Computed values

compound	symmetry	system	experiment	method	result
CrGe3O8	Cmmm	-	-	r²SCAN	density ρ 5.89 g/cm3; signed distance to the hull of all other phases (positive above) 25 meV per atom; cohesive energy of the solid 5.04 eV atom⁻¹
VCrO₃	R3c	-	-	r2SCAN+U	density ρ 5.05 g/cm3; signed distance to the hull of all other phases (positive above) 8 meV per atom
NbAuI₆	C2/m	-	-	r2SCAN+rVV10	density ρ 5.77 g/cm3; signed distance to the hull of all other phases (positive above) 68 meV per atom; cohesive energy of the solid 2.75 eV atom⁻¹
BNTe₃	P321	-	-	r²SCAN	density ρ 5.21 g/cm3; signed distance to the hull of all other phases (positive above) 63 meV per atom; cohesive energy of the solid 4.05 eV atom⁻¹
MnSrO₂	Pmmn	-	-	r2SCAN+U	density ρ 5.09 g/cm3
MnF3	P3121	-	MnF3 (triclinic, distorted rhombohedral, P-1): density 3.66 g/cm³ (powder, X-ray diffraction)	r2SCAN+U	density ρ 3.25 g/cm3; signed distance to the hull of all other phases (positive above) 20 meV per atom
CoRb₄S₄	P4̄2₁c	-	-	r²SCAN	density ρ 3.00 g/cm3; signed distance to the hull of all other phases (positive above) 113 meV per atom; cohesive energy of the solid 3.12 eV atom⁻¹
cesium hexachloroniobate(V)	F4̄3m	-	-	r2SCAN+rVV10	density ρ 2.82 g/cm3; signed distance to the hull of all other phases (positive above) 32 meV per atom; cohesive energy of the solid 3.75 eV atom⁻¹
NaC₆	P6₃/mmc	-	-	r2SCAN+rVV10	density ρ 2.18 g/cm3; signed distance to the hull of all other phases (positive above) 18 meV per atom; cohesive energy of the solid 6.75 eV atom⁻¹; DOS(EF) 0.23 per eV per atom
Be₂Zr₃C₄	R3̄m	-	-	r²SCAN	density ρ 5.66 g/cm3; signed distance to the hull of all other phases (positive above) 50 meV per atom; cohesive energy of the solid 6.84 eV atom⁻¹; DOS(EF) 0.11 per eV per atom
KCrSe	Cmcm	-	-	r²SCAN	density ρ 3.21 g/cm3; signed distance to the hull of all other phases (positive above) 326 meV per atom; cohesive energy of the solid 2.90 eV atom⁻¹
CoTaB	P6̄2m	non-spin-polarized	-	GGA-PBE	density ρ 12.67 g/cm3; cohesive energy of the solid 7.07 eV atom⁻¹; DOS(EF) 1.06 per eV per atom
BiFeO3	Pmc21	-	BiFeO3 (R3c): density 8.37 g/cm³	r2SCAN+U	density ρ 7.82 g/cm3
platinum manganese	Imma	-	-	r²SCAN	density ρ 14.11 g/cm3; signed distance to the hull of all other phases (positive above) 32 meV per atom; cohesive energy of the solid 5.18 eV atom⁻¹; DOS(EF) 0.19 per eV per atom
CuPtPd₂	Cmmm	-	-	r²SCAN	density ρ 13.73 g/cm3; signed distance to the hull of all other phases (positive above) -12 meV per atom; cohesive energy of the solid 4.54 eV atom⁻¹; DOS(EF) 0.94 per eV per atom
CaPt(CN)2	P-3m1	-	-	r²SCAN	density ρ 6.40 g/cm3; signed distance to the hull of all other phases (positive above) 514 meV per atom; cohesive energy of the solid 5.60 eV atom⁻¹; DOS(EF) 0.14 per eV per atom
BiIn₂Nd	P4/mmm	-	-	r2SCAN+rVV10	density ρ 8.84 g/cm3; signed distance to the hull of all other phases (positive above) 40 meV per atom; DOS(EF) 0.46 per eV per atom
YBC	Cmcm	-	-	r²SCAN	density ρ 4.76 g/cm3; signed distance to the hull of all other phases (positive above) 55 meV per atom; cohesive energy of the solid 6.53 eV atom⁻¹; DOS(EF) 0.19 per eV per atom
SrCs₂H₄	I4/mmm	-	-	r²SCAN	density ρ 3.23 g/cm3; signed distance to the hull of all other phases (positive above) 14 meV per atom; cohesive energy of the solid 2.20 eV atom⁻¹
RuMnOCl₄	C2/m	-	-	r2SCAN+U	density ρ 3.76 g/cm3; signed distance to the hull of all other phases (positive above) 106 meV per atom
MnLuRb₂O₄	P1̄	-	-	r2SCAN+U+rVV10	density ρ 6.46 g/cm3; signed distance to the hull of all other phases (positive above) 81 meV per atom
Al₂Ga₂Ba₃O₉	C2	-	-	r²SCAN	density ρ 4.58 g/cm3; signed distance to the hull of all other phases (positive above) 56 meV per atom; cohesive energy of the solid 5.61 eV atom⁻¹
CuBaNa	P3̄m1	-	-	r²SCAN	density ρ 3.20 g/cm3; signed distance to the hull of all other phases (positive above) 23 meV per atom; cohesive energy of the solid 2.34 eV atom⁻¹; DOS(EF) 0.62 per eV per atom
YFe2Co3	Cmmm	-	-	r²SCAN	density ρ 7.28 g/cm3; signed distance to the hull of all other phases (positive above) 80 meV per atom; cohesive energy of the solid 4.71 eV atom⁻¹; DOS(EF) 0.57 per eV per atom
Cu3Ti-type SnCu₃	-	-	density 8.9 g/cm³ (orthorhombic Cu3Ti type)	r²SCAN	density ρ 9.16 g/cm3; cohesive energy of the solid 3.70 eV atom⁻¹; DOS(EF) 0.261 per eV per atom
MnSbF8	Cc	-	-	r2SCAN+U+rVV10	density ρ 3.27 g/cm3; signed distance to the hull of all other phases (positive above) 34 meV per atom
Bi₂O₉S₂	C2	-	-	GGA-PBE	density ρ 4.71 g/cm3; signed distance to the hull of all other phases (positive above) 73 meV per atom; cohesive energy of the solid 4.30 eV atom⁻¹
germanium tetrahydride	R3	-	-	r2SCAN+rVV10	density ρ 2.73 g/cm3; signed distance to the hull of all other phases (positive above) 158 meV per atom; cohesive energy of the solid 2.53 eV atom⁻¹
CdBi₂CsO₆	P2	non-spin-polarized	-	r2SCAN+rVV10	density ρ 6.09 g/cm3; cohesive energy of the solid 3.63 eV atom⁻¹
FeNa₃O₂	Imm2	-	-	r²SCAN	density ρ 2.51 g/cm3; cohesive energy of the solid 3.45 eV atom⁻¹
iridium(IV) sulfide	Pbcn	-	IrS2 (Pnma): density 8.43 g/cm³ (300 K), cohesive energy 4.77 eV per atom	r²SCAN	density ρ 8.48 g/cm3; signed distance to the hull of all other phases (positive above) 111 meV per atom; cohesive energy of the solid 4.75 eV atom⁻¹; DOS(EF) 0.64 per eV per atom
KMn2P2	I4/mmm	-	-	r²SCAN	density ρ 3.35 g/cm3; cohesive energy of the solid 3.49 eV atom⁻¹; DOS(EF) 0.33 per eV per atom